- NiZnSb (F-43m), Fe substituting for Ni, 1 in 8: PBE (remark: doubtful: it includes the strain energy of another functional's geometry) substitution energy 1.04 eV
- GeSb2SeTe3 (R3m), ultrathin sheet, 1-layer: HSE06@PBE (remark: doubtful) ionization energy 4.99 eV
- VCrBr3Cl3, sheet: MS2 net magnetic moment 0.62 μB/atom
- low cristobalite (silicon dioxide), (100) surface, film thickness 10.2 Å: PBE ionization energy 7.16 eV; vs experiment: SiO2 (amorphous): ionisation energy = 9.4 eV
- GaAl7 (R-3m), (11-20) surface, 5.5 Å film: LDA surface energy 1.04 J/m2
- LiMoC2 (R-3m), (11-20) surface, 9.2 Å film: LDA density of states within about 0.2 eV of the Fermi level 0.399 states/eV per atom
- Cd2As3P (C2): PET-OMAD-S (machine-learned potential) volume 23.9 Å³/atom
- ZnSnO3 (C2/m), (001) surface, 5.9 Å film: PBEsol mean distance to the nearest neighbour 1.930 Å, distance between the film's outermost nuclei 4.712 Å, shortest distance between two atoms 1.875 Å
- CoWP (Pnma), (001) surface, 10.0 Å film: r2SCAN surface energy 2.54 J/m2
- TiGeSi (Fdd2), (110) surface, film thickness 10.6 Å: r2SCAN work function 4.29 eV
- Zr4Se3S5 (P1): r2SCAN density 4.808 g/cm³, mean distance to the nearest neighbour 2.586 Å, lattice constant a 6.277 Å, lattice constant b 6.517 Å, lattice constant c 6.527 Å, mean distance from S to its 3 nearest neighbours 2.629 Å
- monoclinic AlGaO3 (C2/m), (001) surface, film thickness 11.0 Å: PBE+D3 electron affinity 5.19 eV
- Pt8Ti (I4/mmm), (001) surface, film thickness 5.9 Å: CHGNet 0.3.0 (machine-learned potential) surface energy 1.32 J/m2
- NiPd5 (P-3m1), Cd at the Pd position (CdPd) (site 1 of 3), site fraction 1/20: PBE substitution energy -1.00 eV
- TaNbSi2C4 (P3m1): r²SCAN+SOC density of states within about 0.4 eV of the Fermi level 0.348 states/eV per atom
- CdZn5O6 (P3m1), neutral Li interstitial, 36-atom cell, from the pure elements: optB88-vdW (remark: doubtful: it includes the strain energy of another functional's geometry) formation energy -1.58 eV